Calculated properties

At the DFT-LDA level, ScCuGeS<sub>4</sub> (space group I-4, tetragonal) shows an average electron effective mass of 0.99 m0.
According to DFT-LDA, SnCaP<sub>2</sub> (space group I-42d, tetragonal) has an average electron effective mass of 0.68 m0.
At the r2SCAN+D3(BJ) level, LaCl2I (space group R-3m) shows an average electron effective mass of 8.57 m0.
According to MS0, BaSrMgMoO6 (space group F-43m) has an average electron effective mass of 1.13 m0.